First-principles data

Cd1 Mg1 Se6 Zn4 (space group P3m1), under uniaxial strain of -2.25% in the [1-100] direction by HSE06 => theoretical band gap 1.91 eV